Simulation summary

Q: What does HSEsol give for the (110) face of Ti-Al compound Ti₂Al₃ (space group P4/m, no. 83) (13.3 Å slab)?
A: The computed band gap is 0.00 eV.